Within MACE-MPA-0 (machine-learned potential), HfTi2N3 (P2/m) is found to have a modulus of rigidity (Hill average) of 142.8 GPa, an aggregate Young's modulus Y (VRH) of 361.2 GPa, a maximum zone-centre vibrational frequency of the computational cell of 613.8 cm-1, a Voigt-Reuss-Hill Poisson ratio ν_VRH of 0.265, a longitudinal sound velocity v_l (polycrystalline) of 7.269 km/s and an isotropic aggregate V_S of 4.113 km/s. Within PET-MAD-S 1.6 (machine-learned potential), LiNiO6I (P312) is found to have a modulus of rigidity (Hill average) of 38.68 GPa, an aggregate Young's modulus Y (VRH) of 98.92 GPa, a second-order elastic constant C11 of 251.7 GPa, a second-order elastic constant C12 of 85.70 GPa, a second-order elastic constant C13 of 12.94 GPa and a second-order elastic constant C33 of 79.25 GPa. KCuMnS2 (I-4m2) was studied in PBEsol, where its modulus of rigidity (Hill average) equals 19.78 GPa, its aggregate Young's modulus Y (VRH) equals 50.88 GPa, its second-order elastic constant C11 equals 92.90 GPa, its second-order elastic constant C12 equals 20.99 GPa, its second-order elastic constant C13 equals 20.39 GPa and its second-order elastic constant C33 equals 56.71 GPa. MoAsP (Cm) was studied in PET-MAD-S 1.6 (machine-learned potential), where its modulus of rigidity (Hill average) equals 93.44 GPa, its aggregate Young's modulus Y (VRH) equals 228.1 GPa, its maximum zone-centre vibrational frequency of the computational cell equals 358.2 cm-1, its energy relative to the composition-weighted average of MoP2 and MoAs2 in their C2/m forms equals 24.77 meV atom⁻¹, its Voigt-Reuss-Hill Poisson ratio ν_VRH equals 0.220 and its longitudinal sound velocity v_l (polycrystalline) equals 6.105 km/s. HfMn3Fe3SiGe5 (P2) was studied in PET-OMat-S (machine-learned potential), where its modulus of rigidity (Hill average) equals 85.81 GPa, its aggregate Young's modulus Y (VRH) equals 212.7 GPa, its maximum zone-centre vibrational frequency of the computational cell equals 346.6 cm-1, its energy relative to the composition-weighted average of HfMn3Fe3Ge6 and HfMn3Fe3Si6 in their P2 forms equals 20.02 meV atom⁻¹, its Voigt-Reuss-Hill Poisson ratio ν_VRH equals 0.240 and its longitudinal sound velocity v_l (polycrystalline) equals 5.466 km/s. Within PBEsol, GeSi3 (P3m1) is found to have a modulus of rigidity (Hill average) of 58.77 GPa, an aggregate Young's modulus Y (VRH) of 144.1 GPa, a second-order elastic constant C11 of 176.7 GPa, a second-order elastic constant C12 of 49.66 GPa, a second-order elastic constant C13 of 33.90 GPa and a second-order elastic constant C33 of 201.1 GPa. HgCdTe2 (I-42d) was studied in MACE-MPA-0 (machine-learned potential), where its modulus of rigidity (Hill average) equals 13.14 GPa, its aggregate Young's modulus Y (VRH) equals 35.04 GPa, its second-order elastic constant C11 equals 45.05 GPa, its second-order elastic constant C12 equals 29.91 GPa, its second-order elastic constant C13 equals 29.97 GPa and its second-order elastic constant C33 equals 44.86 GPa. Within PET-OMAD-S (machine-learned potential), LiCuZr4Sb6 (I-42m) is found to have a modulus of rigidity (Hill average) of 41.89 GPa, an aggregate Young's modulus Y (VRH) of 108.7 GPa, a maximum zone-centre vibrational frequency of the computational cell of 381.9 cm-1, an energy relative to the composition-weighted average of CuZr2Sb3 and LiZr2Sb3 in their P-4m2 forms of -0.835 meV atom⁻¹, a Voigt-Reuss-Hill Poisson ratio ν_VRH of 0.297 and a longitudinal sound velocity v_l (polycrystalline) of 4.424 km/s. CuInSSe (R3m) was studied in PBE (remark: doubtful), where its modulus of rigidity (Hill average) equals 19.35 GPa, its aggregate Young's modulus Y (VRH) equals 51.63 GPa, its second-order elastic constant C11 equals 92.94 GPa, its second-order elastic constant C12 equals 45.90 GPa, its second-order elastic constant C13 equals 26.95 GPa and its second-order elastic constant C33 equals 84.41 GPa. LaCu2InO4 (C2/m) was studied in r2SCAN, where its modulus of rigidity (Hill average) equals 27.27 GPa, its aggregate Young's modulus Y (VRH) equals 76.02 GPa, its Voigt-Reuss-Hill Poisson ratio ν_VRH equals 0.394, its longitudinal sound velocity v_l (polycrystalline) equals 5.176 km/s and its isotropic aggregate V_S equals 2.167 km/s. SnSi3CGe3 (Amm2) was studied in MACE-MPA-0 (machine-learned potential), where its modulus of rigidity (Hill average) equals 26.35 GPa, its aggregate Young's modulus Y (VRH) equals 69.98 GPa, its Voigt-Reuss-Hill Poisson ratio ν_VRH equals 0.328, its Vickers hardness H_V from an empirical formula equals 3.979 GPa, its longitudinal sound velocity v_l (polycrystalline) equals 4.799 km/s and its isotropic aggregate V_S equals 2.429 km/s. Nb2ZrTiO8 (Pm) was studied in MACE-MPA-0 (machine-learned potential), where its modulus of rigidity (Hill average) equals 57.53 GPa, its aggregate Young's modulus Y (VRH) equals 151.0 GPa, its maximum zone-centre vibrational frequency of the computational cell equals 556.8 cm-1, its Voigt-Reuss-Hill Poisson ratio ν_VRH equals 0.312, its longitudinal sound velocity v_l (polycrystalline) equals 6.099 km/s and its isotropic aggregate V_S equals 3.189 km/s. Al6PN2As3 (P31m) was studied in PBE, where its modulus of rigidity (Hill average) equals 48.88 GPa, its aggregate Young's modulus Y (VRH) equals 124.4 GPa, its maximum zone-centre vibrational frequency of the computational cell equals 607.1 cm-1, its energy relative to the composition-weighted average of Al2PAs and Al2NAs in their P3m1 forms equals -28.38 meV atom⁻¹, its Voigt-Reuss-Hill Poisson ratio ν_VRH equals 0.272 and its Vickers hardness H_V from an empirical formula equals 7.380 GPa. Within MACE-MPA-0 (machine-learned potential), Ag2TaSbO6 (R-3) is found to have a modulus of rigidity (Hill average) of 72.15 GPa, an aggregate Young's modulus Y (VRH) of 187.9 GPa, a maximum zone-centre vibrational frequency of the computational cell of 771.6 cm-1, a Voigt-Reuss-Hill Poisson ratio ν_VRH of 0.302, a longitudinal sound velocity v_l (polycrystalline) of 5.587 km/s and an isotropic aggregate V_S of 2.976 km/s. ZnGePAs (R3m) was studied in SevenNet-0 (machine-learned potential), where its modulus of rigidity (Hill average) equals 12.69 GPa, its aggregate Young's modulus Y (VRH) equals 35.47 GPa, its second-order elastic constant C11 equals 65.00 GPa, its second-order elastic constant C12 equals 49.68 GPa, its second-order elastic constant C13 equals 47.60 GPa and its second-order elastic constant C33 equals 115.9 GPa. chalcopyrite zinc silicon diarsenide (I-42d) was studied in PET-OMAD-S+D3(BJ) (machine-learned potential), where its modulus of rigidity (Hill average) equals 44.04 GPa, its aggregate Young's modulus Y (VRH) equals 111.3 GPa, its second-order elastic constant C11 equals 118.3 GPa, its second-order elastic constant C12 equals 59.00 GPa, its second-order elastic constant C13 equals 59.43 GPa and its second-order elastic constant C33 equals 114.4 GPa. Within PET-OMat-S (machine-learned potential), ordered Sc0.5In0.5N (P2/m) is found to have a modulus of rigidity (Hill average) of 100.8 GPa, an aggregate Young's modulus Y (VRH) of 254.3 GPa, a Voigt-Reuss-Hill Poisson ratio ν_VRH of 0.261, a longitudinal sound velocity v_l (polycrystalline) of 7.015 km/s, an isotropic aggregate V_S of 3.987 km/s and an elastic-constant Debye temperature T_D of 571.8 K. NaLi3Ta2Nb2O12 (Cm) was studied in SevenNet-0+D3(BJ) (machine-learned potential), where its modulus of rigidity (Hill average) equals 15.68 GPa, its aggregate Young's modulus Y (VRH) equals 43.66 GPa, its maximum zone-centre vibrational frequency of the computational cell equals 890.3 cm-1, its energy relative to the composition-weighted average of Li2TaNbO6 and Na2TaNbO6 in their Amm2 forms equals 2.353 meV atom⁻¹, its Voigt-Reuss-Hill Poisson ratio ν_VRH equals 0.392 and its longitudinal sound velocity v_l (polycrystalline) equals 4.479 km/s. Ag2Al5 (R-3m) was studied in EAM (force field), where its modulus of rigidity (Hill average) equals 28.02 GPa, its aggregate Young's modulus Y (VRH) equals 75.95 GPa, its second-order elastic constant C11 equals 126.5 GPa, its second-order elastic constant C12 equals 69.22 GPa, its second-order elastic constant C13 equals 64.75 GPa and its second-order elastic constant C33 equals 136.1 GPa. Within PET-OMat-S+D3(BJ) (machine-learned potential), ScInGa2Al4P8 (Pm) is found to have a modulus of rigidity (Hill average) of 33.40 GPa, an aggregate Young's modulus Y (VRH) of 87.80 GPa, a maximum zone-centre vibrational frequency of the computational cell of 456.8 cm-1, an energy relative to the composition-weighted average of InGaAl2P4 and ScGaAl2P4 in their Pm forms of 0.156 meV atom⁻¹, a Voigt-Reuss-Hill Poisson ratio ν_VRH of 0.314 and a longitudinal sound velocity v_l (polycrystalline) of 6.238 km/s. ordered Sn0.25Ge0.125Si0.625 (R3m) was studied in MACE-MPA-0 (machine-learned potential), where its modulus of rigidity (Hill average) equals 31.02 GPa, its aggregate Young's modulus Y (VRH) equals 81.42 GPa, its second-order elastic constant C11 equals 116.3 GPa, its second-order elastic constant C12 equals 51.56 GPa, its second-order elastic constant C13 equals 46.42 GPa and its second-order elastic constant C33 equals 128.9 GPa. Within PET-MAD-S 1.6 (machine-learned potential), SnS2 (Fd-3m) is found to have a modulus of rigidity (Hill average) of 28.52 GPa, an aggregate Young's modulus Y (VRH) of 71.22 GPa, a second-order elastic constant C11 of 72.45 GPa, a second-order elastic constant C12 of 34.60 GPa, a second-order elastic constant C44 of 37.55 GPa and a Voigt-Reuss-Hill Poisson ratio ν_VRH of 0.249. Within PBE, Ga6P3As2Sb (P3m1) is found to have a modulus of rigidity (Hill average) of 40.09 GPa, an aggregate Young's modulus Y (VRH) of 99.27 GPa, a second-order elastic constant C11 of 121.6 GPa, a second-order elastic constant C12 of 38.61 GPa and a second-order elastic constant C13 of 28.73 GPa. Hf2ZrS3Se3 (P3m1) was studied in PET-OMat-S+D3(BJ) (machine-learned potential), where its modulus of rigidity (Hill average) equals 28.21 GPa, its aggregate Young's modulus Y (VRH) equals 68.97 GPa, its second-order elastic constant C11 equals 129.2 GPa, its second-order elastic constant C12 equals 30.03 GPa, its second-order elastic constant C13 equals 12.15 GPa and its second-order elastic constant C33 equals 50.23 GPa. Within SevenNet-l3i5 (machine-learned potential), In5AlGa2P3Sb5 (Pm) is found to have a modulus of rigidity (Hill average) of 19.50 GPa, an aggregate Young's modulus Y (VRH) of 50.99 GPa, a maximum zone-centre vibrational frequency of the computational cell of 368.7 cm-1, an energy relative to the composition-weighted average of In5Ga3P3Sb5 and In5Al3P3Sb5 in their Pm forms of -2.913 meV atom⁻¹, a Voigt-Reuss-Hill Poisson ratio ν_VRH of 0.307 and a Vickers hardness H_V from an empirical formula of 2.944 GPa. Ta2Nb3WC6 (C2/m) was studied in PET-OMAD-S (machine-learned potential), where its modulus of rigidity (Hill average) equals 134.4 GPa, its aggregate Young's modulus Y (VRH) equals 350.1 GPa, its Voigt-Reuss-Hill Poisson ratio ν_VRH equals 0.302, its longitudinal sound velocity v_l (polycrystalline) equals 6.447 km/s, its isotropic aggregate V_S equals 3.433 km/s and its elastic-constant Debye temperature T_D equals 515.4 K. ordered PdTe0.25Se1.75 (P3m1) was studied in PET-OMAD-S (machine-learned potential), where its modulus of rigidity (Hill average) equals 21.11 GPa, its aggregate Young's modulus Y (VRH) equals 57.65 GPa, its maximum zone-centre vibrational frequency of the computational cell equals 221.3 cm-1, its energy relative to the composition-weighted average of PdTe2 and PdSe2 in their P-3m1 forms equals 2.489 meV atom⁻¹, its Voigt-Reuss-Hill Poisson ratio ν_VRH equals 0.365 and its longitudinal sound velocity v_l (polycrystalline) equals 3.576 km/s. Within PBEsol, Mg3Si2GeN6 (P31m) is found to have a modulus of rigidity (Hill average) of 78.54 GPa, an aggregate Young's modulus Y (VRH) of 200.9 GPa, a maximum zone-centre vibrational frequency of the computational cell of 1016 cm-1 and an energy relative to the composition-weighted average of MgGeN2 and MgSiN2 in their P3m1 forms of -6.944 meV atom⁻¹. Within SevenNet-l3i5 (machine-learned potential), In3Ga2P2As3 (R3m) is found to have a modulus of rigidity (Hill average) of 28.87 GPa, an aggregate Young's modulus Y (VRH) of 73.99 GPa, a second-order elastic constant C11 of 98.63 GPa, a second-order elastic constant C12 of 36.29 GPa, a second-order elastic constant C13 of 33.45 GPa and a second-order elastic constant C33 of 104.4 GPa. Y2Ga3Al3N8 (Pm) was studied in PET-OMat-S (machine-learned potential), where its modulus of rigidity (Hill average) equals 68.52 GPa, its aggregate Young's modulus Y (VRH) equals 177.9 GPa and its maximum zone-centre vibrational frequency of the computational cell equals 737.2 cm-1. Within MACE-MPA-0 (machine-learned potential), InGa2AlO6 (R3) is found to have a modulus of rigidity (Hill average) of 82.63 GPa, an aggregate Young's modulus Y (VRH) of 215.9 GPa, a second-order elastic constant C11 of 331.9 GPa, a second-order elastic constant C12 of 152.4 GPa, a second-order elastic constant C13 of 108.3 GPa and a second-order elastic constant C33 of 285.4 GPa. RbK2B2Ta3O12 (Amm2) was studied in SevenNet-l3i5+D3(BJ) (machine-learned potential), where its modulus of rigidity (Hill average) equals 61.76 GPa, its aggregate Young's modulus Y (VRH) equals 163.6 GPa, its maximum zone-centre vibrational frequency of the computational cell equals 1290 cm-1 and its energy relative to the composition-weighted average of K3B2Ta3O12 and Rb3B2Ta3O12 in their P-62m forms equals 0.219 meV atom⁻¹.